Computed values

According to r²SCAN, Ge1 Si1 Ta1 (I4mm) has a shear modulus of 145 GPa and a Young's modulus of 340 GPa.
According to r²SCAN, AlNbO3 (Pca21) has a shear modulus of 77.6 GPa and a Young's modulus of 201 GPa.
According to r²SCAN+U, Ba2 Cu1 O3 (Cmcm) has a shear modulus of 39 GPa and a Young's modulus of 103 GPa.
At the r²SCAN level, Ir1 Pt3 S8 (P2/m) shows a shear modulus of 32 GPa and a Young's modulus of 81 GPa.
At the PBEsol level, Ir1 Mn1 P8 (P1̄) shows a shear modulus of 112 GPa and a Young's modulus of 273 GPa.
At the r²SCAN+rVV10 level, Cd1 Na4 P2 (Cc) shows a shear modulus of 24 GPa and a Young's modulus of 60 GPa.
According to r²SCAN, LiCrSb4O8 (P-4b2) has a shear modulus of 20 GPa and a Young's modulus of 55 GPa.
According to r²SCAN, Al1 B1 O3 (P2₁/c) has a shear modulus of 173 GPa and a Young's modulus of 421 GPa.
According to PBEsol, LiMg6B2 (P3m1) has a shear modulus of 30 GPa and a Young's modulus of 75 GPa.
At the r²SCAN level, SrGe2As2 (P42mc) shows a shear modulus of 28 GPa and a Young's modulus of 71 GPa.
At the r²SCAN+U level, SrCaVMoO6 (P21) shows a shear modulus of 91 GPa and a Young's modulus of 232 GPa.
According to r²SCAN, B4 Fe1 (Pnnm) has a shear modulus of 206 GPa and a Young's modulus of 498 GPa.
At the r²SCAN level, Cu1 Ni1 O4 V1 (Cmcm) shows a shear modulus of 55 GPa and a Young's modulus of 148 GPa.
According to r²SCAN+rVV10, Cd3 S2 Se1 (I4/mmm) has a shear modulus of 39 GPa and a Young's modulus of 100 GPa.
According to PBEsol, Be2 Nb5 Si1 (I4/mcm) has a shear modulus of 93 GPa and a Young's modulus of 239 GPa.
According to r²SCAN, La1 N2 Zr1 (Fd3̄m) has a shear modulus of 117 GPa and a Young's modulus of 292 GPa.